Simulation summary

r2SCAN+rVV10 run on rhombohedral SnS2 (R-3m), at 600 K finished: median speed (heat carriers along the worst direction) = 1.4 km/s, median lifetime (heat carriers along the worst direction) = 24 ps